Computed values

Formula, Symmetry, System, Functional, Remark, Result
NbW2Si6, I4/mmm, -, PET-OMat-S (machine-learned potential), -, lowest zone-center optical phonon frequency (negative if imaginary) 107.0 cm-1
Sn2S3Se, -, freestanding sheet, DFT (r2SCAN), -, lattice constant a 7.422 angstrom; unit-cell edge length b 12.86 angstrom; z_max − z_min of the atomic positions 3.231 angstrom
SrRuRhSi2, I-4m2, "(100) surface, 8.3 Å film", DFT (r2SCAN), -, E_surf 1.78 J/m^2
Ti4CuGa5, P4/m, "(110) facet, 8.8 Å film", DFT-PBEsol, -, mean density of states in a window of roughly ±0.2 eV centred on EF 0.951 states/eV per atom
Ge2BiInTe5, P3m1, -, DFT (LDA), -, mean density of states in a window of roughly ±0.4 eV centred on EF 0.312 states/eV per atom
TaW7, Pm-3, "Mn substitutional on W (14-fold site), 1.79% Mn", DFT-PBEsol, doubtful, mean density of states in a window of roughly ±0.4 eV centred on EF 0.505 states/eV per atom
ScInCrF6, C2, "(100) facet, 11.6 Å film", DFT-PBEsol, -, E_surf 0.29 J/m^2
Sc2SeS, P6_3/mmc, "(11-20) facet, 9.2 Å film", DFT (LDA), -, work function Φ 3.36 eV
Ba5Ge2Bi, Fmmm, "Si substituting for Ge, 1 in 8", DFT (r2SCAN), -, mean density of states in a window of roughly ±0.4 eV centred on EF 0.437 states/eV per atom
LiRaAgAs2, I-4m2, "S substitutional on As, 1 in 10", DFT-PBEsol, -, substitutional energy -1.08 eV
RaAg2SnSe4, I222, "(010) surface, 11.3 Å film", r²SCAN+SOC, doubtful: it includes the strain energy of another functional's geometry, E_surf 0.25 J/m^2
RbMoPO5Cl, P4/nmm, "(100) facet, 6.5 Å film", hybrid DFT (HSE06), -, electron affinity (EA) 3.02 eV